With r2SCAN, we obtain for a freestanding [100]-oriented nanowire, 0.83 nm in diameter, of triniobium aluminide (Nb3Al) (Pm-3n) (16 atoms per repeat, as Al4Nb12) a share of the bulk's bonds lost in the ideal cut (bonds of up to 3.49 Å) of 35 % and a share of undercoordinated atoms in the ideal cut of 88 %.
Calculations on Ti on Al's site at the threading screw (c-type) dislocation in AlN (P63mc) (Burgers vector [0001], line along [0001], lowest core structure found, one defect per 10.0 Å of line) with r2SCAN (remark: not checked against measurements) yield a transition level above the bulk valence band (+1/0, at the core) of 2.39 eV, a transition level above the bulk valence band (0/-1, at the core) of 2.68 eV, a transition level above the bulk valence band (+1/0, in the bulk) of 3.23 eV and a transition level above the bulk valence band (0/-1, in the bulk) of 4.37 eV.
Calculations on the complex formed by P-site S and P-site O (S(P)–O(P)) in indium phosphide (InP) (charge +1, spin 1/2, about Cs symmetry, nucleus: O with 4 In at 2.30 to 2.31 Å, part of the defect, 2.31 Å from the atom with the most spin) with HSE06 (remark: this charge is never the stable one) yield a net p spin on the atom (in its PAW sphere) of -0.019 electrons.
With LDA on r2SCAN+rVV10 geometries, we obtain for a wurtzite Al0.67Sc0.33N(0001) thin-film capacitor with its top and bottom Mo(110) electrodes shorted together (8 cation planes thick, ordered alloy with zigzag chains of the rarer cation, bcc Mo strained to fit the film, abrupt single-domain model, with W in place of the metal of the electrode's first plane at its top interface, polarized toward the top interface) (remark: the same calculation in HSE06 missed its lab check) an electron barrier (interface that the polarization points away from) of 0.82 eV, an electron barrier (interface that the polarization points toward) of 1.18 eV, a hole barrier (interface that the polarization points away from) of 2.00 eV and a hole barrier (interface that the polarization points toward) of 1.64 eV.